Calculated properties

Formula & Symmetry & System & Theory & Remark & Result \\
\hline
sphalerite zinc monoselenide & - & Au substitutional on Zn, M_tot = 2 μ_B at q = +1, M_tot = 1 μ_B at q = 0 & HSE06 + one-dimensional multiphonon theory & from an extrapolated curve; near or past the s-wave limit, so it only shows fast capture; such values missed their lab check badly, and real capture can be far faster & σ_p(T = 300 K) for direct multiphonon capture of a hole at a defect of charge 0 2.5e-14 cm²; σ_p(T = 150 K) for direct multiphonon capture of a hole at a defect of charge 0 4.2e-14 cm²; σ_p(T = 450 K) for direct multiphonon capture of a hole at a defect of charge 0 1.8e-14 cm²; direct multiphonon rate coefficient for hole capture at T = 300 K into the defect with initial charge q = 0 3e-07 cm³/s; apparent activation energy E_σ for hole capture at charge 0, from the cross-section near 300 K -0.02 eV \\
4H-carborundum & - & complex of a Sc substitutional on Si and a Sc substitutional on Si, kk configuration on Si sites, total magnetic moment 0 μ_B for q = 0 and 1 μ_B for q = -1, metastable configuration for q = -1 & r²SCAN + one-dimensional multiphonon theory with HSE06 coupling & the spin is unsure; may be a broken-symmetry spin state; the carrier moves to other atoms on the way, and a lower barrier may exist; near or past the s-wave limit, so it only shows fast capture; such values missed their lab check badly, and real capture can be far faster & σ_p(T = 300 K) for direct multiphonon capture of a hole at a defect of charge -1 3.5e-13 cm² \\
wurtzite beryllium monoxide & - & H in an interstitial position, net spin moment: 0 μB for charge +1, 1 μB for charge 0, metastable defect configuration for charge 0 & r²SCAN + one-dimensional multiphonon theory with HSE06 coupling & one charge is never the lowest (negative U); from an extrapolated curve; near or past the s-wave limit, so it only shows fast capture; such values missed their lab check badly, and real capture can be far faster & direct multiphonon-emission cross section for conduction-band electron capture at 300 K, q = +1 5.8e-13 cm² \\
HfZrO4 & Pc & S on O's site, on the O site with 2 Hf + 1 Zr neighbours at a mean 2.11 Å, net spin 1 μB at charge +1 and 0 μB at charge 0 & HSE06 + one-dimensional multiphonon theory & one charge is never the lowest (negative U); the host also self-traps holes; such values missed their lab check badly, and real capture can be far faster & σ_p(T = 300 K) for direct multiphonon capture of a hole at a defect of charge 0 2.5e-16 cm²; σ_p(T = 150 K) for direct multiphonon capture of a hole at a defect of charge 0 1.9e-16 cm²; σ_p(T = 450 K) for direct multiphonon capture of a hole at a defect of charge 0 3.6e-16 cm²; direct multiphonon rate coefficient for hole capture at T = 300 K into the defect with initial charge q = 0 1.8e-09 cm³/s; apparent activation energy E_σ for hole capture at charge 0, from the cross-section near 300 K 0.02 eV \\
diamond cubic Si & Fd-3m & C on Si's site next to Te on Si's site, net spin 1 μB at charge +1 and 0 μB at charge 0 & HISS + one-dimensional multiphonon theory with HSE06 coupling & other routes probably dominate; such values missed their lab check badly, and real capture can be far faster & direct multiphonon-emission cross section for conduction-band electron capture at 300 K, q = +1 3.3e-17 cm²; σ_p(T = 300 K) for direct multiphonon capture of a hole at a defect of charge 0 1.6e-20 cm² \\
wurtzite gallium mononitride & - & complex of a Zn substitutional on Ga and an In substitutional on Ga, M_tot = 1 μ_B at q = 0, M_tot = 0 μ_B at q = -1 & r²SCAN + one-dimensional multiphonon theory with HSE06 coupling & from an extrapolated curve; such values missed their lab check badly, and real capture can be far faster & σ_p(T = 300 K) for direct multiphonon capture of a hole at a defect of charge -1 9.7e-15 cm² \\
beta-trisilicon tetranitride & - & complex of a P substitutional on Si and a P substitutional on Si, M_tot = 0 μ_B at q = 0, M_tot = 1 μ_B at q = -1 & HISS + one-dimensional multiphonon theory with HSE06 coupling & it has rearranged away from the named sites; one charge is never the lowest (negative U); from an extrapolated curve; such values missed their lab check badly, and real capture can be far faster & direct multiphonon-emission cross section for conduction-band electron capture at 300 K, q = 0 2.9e-16 cm² \\
wurtzite aluminium nitride & - & complex of a N-site vacancy and a Ga substitutional on Al, M_tot = 1 μ_B at q = +2, M_tot = 0 μ_B at q = +1 & r²SCAN + one-dimensional multiphonon theory with HSE06 coupling & other routes probably dominate; such values missed their lab check badly, and real capture can be far faster & σ_p(T = 300 K) for direct multiphonon capture of a hole at a defect of charge +1 3.5e-22 cm² \\
α-aluminum(III) oxide & - & complex of an O-site vacancy and an Y substitutional on Al, net spin moment: 0 μB for charge +2, 1 μB for charge +1, metastable defect configuration for charge +1 & HSE06 + one-dimensional multiphonon theory & other routes probably dominate; such values missed their lab check badly, and real capture can be far faster & direct multiphonon-emission cross section for conduction-band electron capture at 300 K, q = +2 1.7e-23 cm²; direct multiphonon-emission cross section for conduction-band electron capture at 150 K, q = +2 7.6e-24 cm²; direct multiphonon-emission cross section for conduction-band electron capture at 450 K, q = +2 1.1e-22 cm²; direct multiphonon rate coefficient for electron capture at T = 300 K into the defect with initial charge q = +2 3.1e-16 cm³/s; activation energy of the electron capture cross-section near 300 K, charge state +2 0.08 eV \\
baddeleyite-type hafnium(IV) oxide & - & complex of a Sn substitutional on Hf and a C substitutional on O, O site with 3 Hf ligands, mean bond length 2.08 Å, net spin moment 0 μB when the charge is +2 and 1 μB when it is +1, metastable geometry at charge +1 & r²SCAN + one-dimensional multiphonon theory with HSE06 coupling & it has rearranged away from the named sites; one charge is never the lowest (negative U); from an extrapolated curve; near or past the s-wave limit, so it only shows fast capture; such values missed their lab check badly, and real capture can be far faster & direct multiphonon-emission cross section for conduction-band electron capture at 300 K, q = +2 4.1e-13 cm² \\
anatase titanium(IV) oxide & I41/amd & vanadium substitutional on Ti, M_tot = 1 μ_B at q = 0, M_tot = 2 μ_B at q = -1 & HISS + one-dimensional multiphonon theory with HSE06 coupling & the carrier changes its orbital on the way; the host also self-traps holes; from an extrapolated curve; other routes probably dominate; depends on where the coupling is taken; such values missed their lab check badly, and real capture can be far faster & σ_p(T = 300 K) for direct multiphonon capture of a hole at a defect of charge -1 3.9e-22 cm² \\
β-gallium sesquioxide & C2/m & complex of an O-site vacancy and a S substitutional on O, first O site 3-coordinate by Ga, mean 1.91 Å, second O site 3-coordinate by Ga, mean 1.91 Å, spin-only moments 0 μB (charge +2) and 1 μB (charge +1), charge +2 in a higher-lying local minimum & HSE06 + one-dimensional multiphonon theory & one charge is never the lowest (negative U); one vibration describes it poorly; from an extrapolated curve; near or past the s-wave limit, so it only shows fast capture; such values missed their lab check badly, and real capture can be far faster & direct multiphonon-emission cross section for conduction-band electron capture at 300 K, q = +2 1.7e-13 cm²; direct multiphonon-emission cross section for conduction-band electron capture at 450 K, q = +2 2.8e-13 cm²; direct multiphonon rate coefficient for electron capture at T = 300 K into the defect with initial charge q = +2 3.7e-06 cm³/s; activation energy of the electron capture cross-section near 300 K, charge state +2 0.04 eV \\
indium gallium zinc oxide & P2/m & complex of a Li substitutional on Zn and a Li substitutional on Zn, ordered cations, spin moment of 1 μB in the +1 charge state and 0 μB in the 0 charge state & HISS + one-dimensional multiphonon theory with HSE06 coupling & from an extrapolated curve; such values missed their lab check badly, and real capture can be far faster & σ_p(T = 300 K) for direct multiphonon capture of a hole at a defect of charge 0 1.8e-16 cm² \\
cubic yttrium sesquioxide & Ia-3 & Sn substitutional on Y, 6-coordinate Y site, mean Y–O bond length 2.28 Å, spin-only moments 1 μB (charge 0) and 0 μB (charge -1) & HISS + one-dimensional multiphonon theory with HSE06 coupling & one charge is never the lowest (negative U); such values missed their lab check badly, and real capture can be far faster & direct multiphonon-emission cross section for conduction-band electron capture at 300 K, q = 0 9e-15 cm² \\
zinc-blende gallium monoarsenide & F-43m & Mo in an interstitial position, M_tot = 1 μ_B at q = +1, M_tot = 0 μ_B at q = 0 & HSE06 + one-dimensional multiphonon theory & other routes probably dominate; such values missed their lab check badly, and real capture can be far faster & direct multiphonon-emission cross section for conduction-band electron capture at 300 K, q = +1 5.2e-18 cm²; direct multiphonon-emission cross section for conduction-band electron capture at 150 K, q = +1 3e-19 cm²; direct multiphonon-emission cross section for conduction-band electron capture at 450 K, q = +1 2.7e-17 cm²; direct multiphonon rate coefficient for electron capture at T = 300 K into the defect with initial charge q = +1 2.5e-10 cm³/s; activation energy of the electron capture cross-section near 300 K, charge state +1 0.11 eV \\
BN & F-43m & interstitial B, net spin 0 μB at charge +3 and 1 μB at charge +2 & DD-r²SCAN + one-dimensional multiphonon theory with HSE06 coupling & one charge is never the lowest (negative U); one vibration describes it poorly; from an extrapolated curve; near or past the s-wave limit, so it only shows fast capture; such values missed their lab check badly, and real capture can be far faster & direct multiphonon-emission cross section for conduction-band electron capture at 300 K, q = +3 2.8e-13 cm² \\